At the DFT-r2SCAN level, Hf3Se (space group Cmcm) shows an a of 3.545 Å, a cell length b of 10.25 Å and a lattice parameter c of 8.811 Å.
At the DFT-r2SCAN level, a bromine atom occupying a sulfur lattice site ($\mathrm{Br_{S}}$) (next to 3 Cd and 3 Pb) in Pb$_2$CdS$_3$ (space group P$\bar{3}$m1) (1 in every 27 substituted) shows an a of 4.095 Å, a lattice parameter c of 10.17 Å, a ⟨d⟩ from the doped site to its 6 NNs of 3.071 Å and a ΔV/V (per-atom volumes) of 0.911 %.